First-principles data

Si-on-Ir antisite defect 0.6 Å under the Si-terminated (011) face of IrSi, shortest axis b, longest axis c, silicon relaxes out of the lattice site
functional: BEEF-vdW on rescaled rev-vdW-DF2 geometries
remark: the same calculation in rev-vdW-DF2 missed its lab check on pure metals; metastable, as the impurity lies lower away from the site; reference state: a whole plane shifted sideways, so it may depend on the slab's size
energy of segregation from the corresponding site 3.5 Å deep to this site (negative if favorable): -0.53 eV

hexagonal ruthenium in P6$_3$/mmc, Ge on Ru's site at the coherent twin boundary on (10-12)
functional: r2SCAN
remark: not checked against measurements; the reference site may not be converged
E$_{seg}$ at the tighter in-plane site of the fault, negative for binding: -0.810 eV

cubic rhodium in Fm-3m, Au on Rh's site at the top of the slip by 1/6[11-2] on (111)
functional: r2SCAN
remark: not checked against measurements
segregation energy at the site closest to the fault plane (negative = bound): -0.180 eV
change in fault energy per 1% of sites, estimated for a dilute random solid solution: -6.0 mJ/m²

cubic silicon in Fd-3m, Bi on Si's site at the intrinsic stacking fault on (111), q = 0, including its carrier, as in heavily doped material
functional: PBEsol on rescaled r2SCAN geometries (VASP)
remark: not checked against measurements
segregation energy at the site closest to the fault plane (negative = bound): -0.097 eV

cubic iridium in Fm-3m, Sn on Ir's site at the coherent twin boundary on (111)
functional: r2SCAN
remark: not checked against measurements
segregation energy at the site closest to the fault plane (negative = bound): -0.102 eV
ΔE$_{seg}$ (most favorable site near the fault, negative = segregation favored): -0.111 eV

hexagonal aluminum nitride in P6$_3$mc, Se on N's site at the I1 stacking fault on (0001), net charge +1 e
functional: HSE06 on r2SCAN geometries
remark: not checked against measurements
dopant segregation energy at the site closest to the fault plane, taken from the side of the polar fault with the lower dopant energy, negative values meaning segregation is favored: -0.041 eV
dopant segregation energy at the most favorable site near the fault, taken from the side of the polar fault with the lower dopant energy, negative values meaning segregation is favored: -0.043 eV

cubic titanium nitride in Fm-3m, Ti vacancy at the coherent twin boundary through the cations on (111)
functional: PBEsol on r2SCAN geometries
remark: not checked against measurements; the reference site may not be converged
segregation energy at the site closest to the fault plane (negative = bound): 0.577 eV
ΔE$_{seg}$ (most favorable site near the fault, negative = segregation favored): 0.193 eV

Cu in Fm-3m, Mg on Cu's site at the top of the slip by 1/2[1-10] on (110)
functional: PBEsol on r2SCAN geometries
remark: not checked against measurements
segregation energy at the site closest to the fault plane (negative = bound): -0.106 eV
ΔE$_{seg}$ (most favorable site near the fault, negative = segregation favored): -0.117 eV